- CsKCu$_2$C$_4$ (P4/mmm): DFT (PBEsol) conduction-band effective mass 0.48 m₀
- Sc$_2$SeTe$_2$ (R3m): r2SCAN+rVV10 conduction-band effective mass 0.56 m₀
- C$_4$H$_8$N$_2$O$_2$Se (P$\bar{1}$): PBEsol+D3(BJ) (remark: doubtful: the cell may not be fully relaxed) conduction-band effective mass 3.85 m₀
- WO$_3$ (tungsten trioxide) (P$\bar{4}$2$_1$m), under uniaxial strain of -2.4% in the [001] direction: optB88-vdW (remark: doubtful: the cell's symmetry or starting geometry may have kept it from a lower structure) conduction-band effective mass 0.43 m₀; vs lab value: unstrained WO3 (P21/c): electron mass = 0.9 m_e (298 K, approximate value)
- RbAlAsH (P63mc): DFT-LDA conduction-band effective mass 0.41 m₀
- CsK3S2 (P-4m2), on the lattice of CsRb3S2: HSE06 hybrid DFT conduction-band effective mass 0.37 m₀
- BaZrS$_4$ (C2/c): DFT (PBEsol) conduction-band effective mass 1.84 m₀
- Rb$_4$NaInLi$_2$Te$_4$ (I$\bar{4}$2m): DFT (PBEsol) conduction-band effective mass 0.42 m₀
- La$_3$CuZrS$_7$ (P6$_3$), biaxial ε$_∥$ = -2.4%, (10$\bar{1}$0) plane: r2SCAN meta-GGA conduction-band effective mass 0.81 m₀
- Cd$_2$Be$_2$SeTe$_3$ (P3m1): HSE06 hybrid DFT conduction-band effective mass 0.19 m₀
- Pb$_3$HgZn$_3$S$_7$ (R3m): r2SCAN meta-GGA conduction-band effective mass 0.87 m₀
- LaHfPO$_6$ (P312), in the unit cell of LaHfSbO$_6$: SCAN conduction-band effective mass 0.58 m₀
- Cd$_2$Ge$_3$O$_8$ (C2/m): DFT (PBEsol) conduction-band effective mass 0.23 m₀
- AgBi3S5 (C2/m), +3% biaxial strain in the (100) plane, other dimensions held: DFT (PBEsol) conduction-band effective mass 0.31 m₀
- C$_6$H$_6$N$_2$O$_4$S (Cc), [001], [010] shear strain component = +2.25%: rVV10 (remark: doubtful: the cell isn't fully relaxed) conduction-band effective mass 5.92 m₀
- CsGaTe$_2$ (Ama2), [100], [001] shear strain component = +2.25%: optB88-vdW conduction-band effective mass 0.75 m₀
- C$_3$NH$_5$I, two-dimensional (2D) nanosheet, in the unit cell of C$_3$NH$_5$Br: DFT (PBEsol) (remark: doubtful: two programs disagree under PBEsol) conduction-band effective mass 5.01 m₀
- Mg4Te2I3Br (Cm): r2SCAN+D3(BJ) (remark: doubtful) conduction-band effective mass 0.36 m₀
- CsRb$_3$P$_2$Br$_{10}$ (Pmm2), pressure: 1 GPa: optB88-vdW (remark: doubtful) conduction-band effective mass 0.60 m₀
- TeOI$_2$ (Pmmn): AK13 conduction-band effective mass 0.83 m₀
- C$_{10}$H$_{12}$N$_4$O$_5$Se (P1): rVV10 (remark: doubtful: two programs disagree under rVV10) conduction-band effective mass 6.72 m₀
- pyrite platinum pernitride, biaxial ε$_∥$ = -0.8%, (001) plane: TASK (remark: doubtful) conduction-band effective mass 0.63 m₀
- Ba3SiS (Imma): SG4 conduction-band effective mass 0.48 m₀
- MgSiSbAs (I2$_1$2$_1$2$_1$): r2SCAN meta-GGA conduction-band effective mass 0.19 m₀